{"compound": "Ni on Mo's site beside an adatom of H in free-standing monolayer 2H-MoS2", "method": "HSE06", "remark": "a hybrid suits the metal reservoir poorly; not checked against measurements", "formation energy when neutral (from fcc Ni, H2 gas and bcc Mo) [eV]": 4.31}
{"compound": "gallium ad-atom on a single freestanding sheet of 2H-phase WSe2", "method": "HSE06", "remark": "not checked against measurements", "ΔEf (q = 0, solid Ga reference) [eV]": 2.04}